First-principles data

titanium cobalt silicide Ti$_{2}$Co$_{3}$Si in P6$_{3}$/mmc, hexagonal; r²SCAN; dip position in the reflection spectrum: 630 nm; dip reflectivity R$_{dip}$: 55 %
C$_{11}$H$_{9}$F$_{2}$N$_{3}$O in P$\bar{1}$, triclinic; r2SCAN+rVV10; mean C Bader volume: 9.0 Å³; mean H Bader volume: 6.1 Å³; mean O Bader volume: 17.4 Å³; mean N Bader volume: 13.8 Å³; mean F Bader volume: 16.0 Å³
VFe$_{6}$Co intermetallic in P4/mmm, tetragonal; r²SCAN; total magnetic moment per atom: 1.88 μB/atom
Na3Sc2TiTe6 in C2/m; r2SCAN+rVV10; electric field gradient V$_{zz}$ at Sc: -0.41 ×10²¹ V/m²; quadrupole asymmetry parameter for scandium: 0.12; modulus of the scandium nuclear quadrupole coupling e²Qq/h: 2.20 MHz; highest ν$_{NQR}$(Sc): 0.471 MHz; electric field gradient V$_{zz}$ at Ti: 7.29 ×10²¹ V/m²; quadrupole asymmetry parameter for titanium: 0.29
Mg$_{6}$Rh$_{5}$Pt intermetallic in Immm, orthorhombic; r²SCAN; elastic tensor component C$_{11}$: 229 GPa; elastic tensor component C$_{12}$: 96.4 GPa; elastic tensor component C$_{13}$: 65.8 GPa; elastic tensor component C$_{22}$: 198 GPa; elastic tensor component C$_{23}$: 95.8 GPa; elastic tensor component C$_{33}$: 229 GPa
strontium yttrium silver selenide SrYAgSe$_{3}$ in Cmcm, orthorhombic; r2SCAN+rVV10; hull distance: 9 meV per atom; cohesive energy per atom: 4.68 eV per atom; crystallographic density D$_{x}$: 5.71 g/cc
tantalum oxide Ta$_{6}$O$_{13}$ in C2/m, monoclinic; r²SCAN (remark: metallic, and in good metals electrons carry most of the heat); ratio of bulk to shear moduli (K/G): 3.64; longitudinal sound velocity: 5.58 km/s; S-wave velocity V$_{S}$: 2.50 km/s; Debye sound velocity v$_{D}$: 2.82 km/s; T$_{D}$: 354 K; lower limit of lattice thermal conductivity: 1.0 W/(m·K)
copper cadmium neptunium oxide CuCd$_{2}$NpO$_{6}$ in C2/m, monoclinic; HSE06; calculated minimum vertical gap between the valence and conduction bands: 2.86 eV
VFeNiRu intermetallic in Pmmm, orthorhombic; r²SCAN; site-projected magnetic moment of V: -1.11 Bohr magnetons; site-projected magnetic moment of Fe: 2.85 Bohr magnetons; site-projected magnetic moment of Ni: 0.35 Bohr magnetons; site-projected magnetic moment of Ru: 0.64 Bohr magnetons
Nb14WSb in Cmmm; r²SCAN; 4d-projected electron count per Nb site in the occupied bands: 4.3; E$_{F}$-referenced center of mass of the occupied Nb 4d partial DOS: -1.74 eV; 5d-projected electron count per W site in the occupied bands: 4.9; E$_{F}$-referenced center of mass of the occupied W 5d partial DOS: -2.02 eV; 5s-projected electron count per Sb site in the occupied bands: 1.4; E$_{F}$-referenced center of mass of the occupied Sb 5s partial DOS: -10.92 eV
Ag3CoF6 in P21/c; r2SCAN+U; first-order pressure coefficient of the electronic gap: -13.6 meV/GPa; calculated band gap volume deformation potential: 0.76 eV; calculated a$_{V}$ (lowest direct gap): 1.34 eV; logarithmic volume derivative of the magnetic moment: 0.02; B: 55.5 GPa
Ca$_{2}$MnIr$_{3}$ intermetallic in R$\bar{3}$m, rhombohedral; r²SCAN; calculated band gap including spin-orbit coupling: 0.00 eV
C18H20N4O8 in P-1; r2SCAN+rVV10; elastic tensor component C$_{24}$: -0.8 GPa; elastic tensor component C$_{25}$: -0.3 GPa; elastic tensor component C$_{26}$: 0.0 GPa; elastic tensor component C$_{34}$: 4.5 GPa; elastic tensor component C$_{35}$: -0.1 GPa; elastic tensor component C$_{36}$: -2.7 GPa
Cr$_{2}$Ni$_{5}$Rh$_{2}$ intermetallic in P$\bar{1}$, triclinic; r²SCAN; electric field gradient V$_{zz}$ at Cr: -1.46 ×10²¹ V/m²; quadrupole asymmetry parameter for chromium: 0.67; modulus of the chromium nuclear quadrupole coupling e²Qq/h: 5.30 MHz; highest ν$_{NQR}$(Cr): 2.84 MHz; electric field gradient V$_{zz}$ at Rh: 3.37 ×10²¹ V/m²; quadrupole asymmetry parameter for rhodium: 0.52
gold antimonide AuSb$_{4}$ in P2$_{1}$/c, monoclinic; r2SCAN+rVV10; average interband contribution to Im(ε) in the 800–2500 nm range: 36
Ti3Co2Ir in P4/mmm; r²SCAN; unscreened Drude plasma energy: 3.35 eV; minimum Drude plasma frequency over polarization directions: 2.30 eV; lowest plasmon frequency: 14.84 eV; solar energy absorption of an opaque layer: 47 %; luminous transmittance of a 10 nm thick film: 19 %; spectral width of the indefinite-permittivity range: 0.00 eV